Simulation summary

At the r2SCAN level, eta-carbide-type Mo$_{3}$Fe$_{3}$N shows a states at the Fermi level per eV per atom of its element (Mo 4d) of 0.98, a states at the Fermi level per eV per atom of its element (Fe 3d) of 0.68 and a states at the Fermi level per eV per atom of its element (N 2p) of 0.12.
According to r2SCAN, Sc$_{3}$NiGa$_{3}$Sn$_{2}$ (#189) has a states at the Fermi level per eV per atom of its element (Sc 3d) of 0.86, a states at the Fermi level per eV per atom of its element (Ni 3d) of 0.96, a states at the Fermi level per eV per atom of its element (Ga 4s) of 0.098, a states at the Fermi level per eV per atom of its element (Ga 4p) of 0.22, a states at the Fermi level per eV per atom of its element (Sn 5s) of 0.029 and a states at the Fermi level per eV per atom of its element (Sn 5p) of 0.25.
According to r2SCAN, Ag$_{5}$Au$_{5}$Sn$_{2}$ (#12) has a states at the Fermi level per eV per atom of its element (Ag 4d) of 0.047, a states at the Fermi level per eV per atom of its element (Au 5d) of 0.079, a states at the Fermi level per eV per atom of its element (Sn 5s) of 0.086 and a states at the Fermi level per eV per atom of its element (Sn 5p) of 0.55.
At the r2SCAN level, Ba$_{3}$Zn$_{2}$Al$_{4}$ (#12) shows a states at the Fermi level per eV per atom of its element (Ba 5d) of 0.60, a states at the Fermi level per eV per atom of its element (Zn 3d) of 0.007 and a states at the Fermi level per eV per atom of its element (Al 3p) of 0.44.